Calculations on MgHg$_{2}$F$_{6}$ (#162) with GGA-PBEsol yield a mass density of 7.115 g/cm3, a nearest-neighbor distance averaged over all atoms of 2.086 Å, a lattice constant a of 5.679 Å, a unit-cell edge length c of 4.508 Å and a mean Hg-site bond distance (CN = 6) of 2.314 Å.